DFT results

compound & symmetry & method & average Bader charge of Y [e] & average Bader charge of Ir [e] & average Bader charge of Ge [e] \\
\hline
hexagonal Y$_{6}$IrGe$_{2}$ & P-62m & r²SCAN & 1.40 & -3.57 & -2.40 \\